Calculated properties

6H-silicon carbide (P63mc symmetry prior to optimization) was studied in QSGW, where its calculated band gap Eg equals 3.27 eV. When it is measured, the band gap is 3.03 eV (6H, 0 K, indirect).
Within PET-OMat-S (machine-learned potential), tetragonal MgCoPb in P4/nmm is found to have a softest optical mode frequency at q = 0 (negative if unstable) of 66.12 cm^-1.
orthorhombic CaCdCu4O6 in Pmm2 ((001) plane strained biaxially by -0.5%) was studied in DFT-r2SCAN, where its a equals 4.012 angstrom, its b lattice parameter equals 10.06 angstrom, its c equals 3.565 angstrom, its ρ_calc equals 5.804 g/cc, its average nearest-neighbour interatomic distance equals 1.940 angstrom and its minimum first-shell distance around O equals 1.867 angstrom.
triclinic C8H6BrN3O2 in P-1 (at 1 GPa) was studied in r2SCAN+D4, where its calculated minimum direct band gap equals 3.115 eV.
orthorhombic FeCo4Cu3 in Pmmm was studied in EAM (force field) (remark: without LO-TO splitting), where its ω_max(Γ) equals 301 cm^-1.
ZrV3Rh12 in Im-3m was studied in PET-MAD-S 1.6 (machine-learned potential), where its Voigt–Reuss–Hill shear modulus equals 132.2 GPa, its E_VRH equals 333.1 GPa, its C11 equals 357.7 GPa, its C12 equals 167.7 GPa, its C44 equals 165.1 GPa and its Poisson's ratio (Voigt–Reuss–Hill average) equals 0.260.
Within WC, Ce2S2Te in P-3m1 (on the lattice of Lu2S2Te) is found to have a maximum spin magnetic moment on a single atom of 0.854 μB.
Within DFT-PBEsol, trigonal RuCoCu2Al6 in P3m1 is found to have a N(E) within ~0.2 eV of EF of 0.342 states/eV per atom, a Voigt–Reuss–Hill shear modulus of 78.59 GPa, an E_VRH of 197.1 GPa, a C11 of 230.3 GPa, a C12 of 89.07 GPa and a C13 of 69.83 GPa.
Within MACE-MPA-0 (machine-learned potential), tetragonal UPd2Sn2 in I4/mmm (remark: doubtful: it relaxed to a cell whose proportions differ from the given one's by over 8%) is found to have a formation enthalpy of -0.30 eV atom⁻¹.
cubic HfZrRh4 in F-43m was studied in DFT-PBEsol, where its volume per atom equals 16.0 A^3/atom.
Within MACE-MPA-0 (machine-learned potential), hexagonal YbPt5 in P6/mmm (uniaxial [0001] strain of +1.6%) is found to have a total energy per atom referenced to zero strain of 3.467 meV per atom and a stress along the uniaxial loading direction (positive for tension) of 3.763 GPa.
Within DFT-HSE06, tetragonal Pd2CuIn in P4/mmm is found to have a N(E) within ~0.2 eV of EF of 0.167 states/eV per atom and a ⟨vF⟩ of 6.916 10⁵ m/s.
tetragonal HfPd2In in P4/mmm ((001) plane strained biaxially by +0.8%) was studied in DFT-PBEsol, where its N(E) within ~0.2 eV of EF equals 0.524 states/eV per atom, its ⟨vF⟩ equals 3.921 10⁵ m/s, its total energy per atom referenced to zero strain equals 1.387 meV per atom and its average in-plane normal stress (+ tensile, − compressive) equals 1.507 GPa.
MgAg2GeSe4 in Fmm2 was studied in PBEsol+D3 (remark: doubtful: it includes the strain energy of another functional's geometry), where its energy per atom referenced to the I-4 atomic arrangement equals 13.42 meV per atom.
trigonal Ba3SrGe2O6 in P-3m1 (+2% equibiaxial strain in (10-10), other strain components zero) was studied in rSCAN (remark: doubtful), where its effective mass of electrons equals 0.98 mₑ.
Li6PO5I in F-43m (+2% biaxial strain in the (001) plane) was studied in DFT-HSE06, where its calculated minimum direct band gap equals 6.808 eV, its total energy per atom referenced to zero strain equals 2.974 meV per atom and its average in-plane normal stress (+ tensile, − compressive) equals 2.302 GPa.